Calculated properties

Within r2SCAN meta-GGA, the (110) surface of Rh3Pd (P4/mmm) (7.6 Å film) is found to have a surface formation energy of 2.4 J/m^2. Within DFT (PBEsol), a (100)-oriented AcZnPO surface (#129) (6.1 Å film) is found to have a surface formation energy of 1.0 J/m^2. The (110) surface of MoCo2Al (Fm-3m) (10.3 Å film) was studied in r2SCAN meta-GGA, where its surface formation energy equals 2.6 J/m^2. a (11-20)-oriented Hf2AsP surface (#160) (10.9 Å film) was studied in DFT-LDA (remark: doubtful: it includes the strain energy of another functional's geometry), where its surface formation energy equals 2.1 J/m^2.